Calculated properties

compound, case, functional, remark, ⁷¹Ga C_Q [MHz], ηQ
glassy InGaZnO4, "Ga atom (bonded to 4 O at 1.78 to 1.90 Å), melt-quench model no. 8, without defects", r²SCAN, such values missed their lab check; a learned potential made the glass, 23.0, 0.24